{"compound": "As2 Ni1 Sr1 Ti1", "space_group": "I-4m2, No. 119", "method": "HSE06", "remark": "doubtful: it includes the strain energy of another functional's geometry", "ΔEf [eV atom⁻¹]": -1.00}
{"compound": "ordered MgGeSe1.5Te1.5", "space_group": "Cm, No. 8", "method": "WC", "remark": "doubtful: it includes the strain energy of another functional's geometry", "ΔEf [eV atom⁻¹]": -0.36}
{"compound": "In3 Mg1 Y4", "space_group": "I4/mmm, No. 139", "method": "HSE06", "remark": "doubtful: it includes the strain energy of another functional's geometry", "ΔEf [eV atom⁻¹]": -0.52}
{"compound": "Ga2 Hf2 W1", "space_group": "P4/mbm, No. 127", "method": "PBEsol", "ΔEf [eV atom⁻¹]": -0.35}
{"compound": "Co5 Mo1 Ti6", "space_group": "Cmmm, No. 65", "method": "PBEsol", "ΔEf [eV atom⁻¹]": -0.39}
{"compound": "Pt1 Si2 Zr2", "space_group": "Immm, No. 71", "method": "HSE06", "remark": "doubtful: it includes the strain energy of another functional's geometry", "ΔEf [eV atom⁻¹]": -1.17}
{"compound": "Ba1 La2 Mg1 Sr8", "space_group": "Imm2, No. 44", "method": "PBEsol", "ΔEf [eV atom⁻¹]": 0.12}
{"compound": "MgHg2SeTe2", "space_group": "Cm", "method": "PBEsol", "ΔEf [eV atom⁻¹]": -0.40}
{"compound": "Al2 Mg1 Zn2", "space_group": "I4/mmm, No. 139", "method": "optB86b-vdW", "remark": "doubtful: it includes the strain energy of another functional's geometry", "ΔEf [eV atom⁻¹]": -0.03}
{"compound": "Ba2AgSn2", "space_group": "C2/m", "method": "PET-OMat-S (machine-learned potential)", "ΔEf [eV atom⁻¹]": -0.57}
{"compound": "Cu1 In3 Ir2 Mg3", "space_group": "P-62m, No. 189", "method": "TM", "remark": "doubtful: it includes the strain energy of another functional's geometry", "ΔEf [eV atom⁻¹]": -0.18}
{"compound": "SrRhAuGa2", "space_group": "P4/nmm", "method": "PBEsol", "ΔEf [eV atom⁻¹]": -0.65}
{"compound": "Cs2 K2 O4 Os1", "space_group": "C2/m, No. 12", "method": "r2SCAN+D3(BJ)", "remark": "doubtful: it includes the strain energy of another functional's geometry", "ΔEf [eV atom⁻¹]": -1.45}
{"compound": "C1 Hf2 S1", "space_group": "R3m, No. 160", "method": "PBEsol", "ΔEf [eV atom⁻¹]": -1.43}
{"compound": "Sn1 Y6 Zn5", "space_group": "Immm, No. 71", "method": "SevenNet-l3i5 (machine-learned potential)", "ΔEf [eV atom⁻¹]": -0.45}
{"compound": "AuAsS4", "space_group": "P-1", "method": "rVV10", "ΔEf [eV atom⁻¹]": -0.04}
{"compound": "In3 Li2 Na1 Nb3 Rh3", "space_group": "Imm2, No. 44", "method": "SevenNet-l3i5 (machine-learned potential)", "ΔEf [eV atom⁻¹]": -0.24}
{"compound": "Al4 Ge1 Pt1", "space_group": "P4/mmm, No. 123", "method": "PET-MAD-S 1.6 (machine-learned potential)", "ΔEf [eV atom⁻¹]": -0.52}
{"compound": "Ba2 Fe2 O9 Pb1 Sr1", "space_group": "P-3m1, No. 164", "method": "LAK", "remark": "doubtful: it includes the strain energy of another functional's geometry", "ΔEf [eV atom⁻¹]": -2.15}
{"compound": "HfTi3V2Si4Ge2", "space_group": "Pmm2", "method": "optB86b-vdW", "remark": "doubtful: it includes the strain energy of another functional's geometry", "ΔEf [eV atom⁻¹]": -0.39}
{"compound": "Ba1 Mn1 P2 S8", "space_group": "P-3, No. 147", "method": "r2SCAN", "ΔEf [eV atom⁻¹]": -0.79}
{"compound": "ordered Hf0.5Ti0.5VN2", "space_group": "R3m, No. 160", "method": "r2SCAN", "ΔEf [eV atom⁻¹]": -1.49}
{"compound": "Ag1 Au2 Mn1", "space_group": "I-4m2, No. 119", "method": "LDA", "remark": "doubtful: it includes the strain energy of another functional's geometry", "ΔEf [eV atom⁻¹]": 0.14}
{"compound": "ordered Mg0.25Hg0.25Zn0.5Te0.75Se0.25", "space_group": "P1, No. 1", "method": "vdW-DF2", "remark": "doubtful: it includes the strain energy of another functional's geometry", "ΔEf [eV atom⁻¹]": -0.50}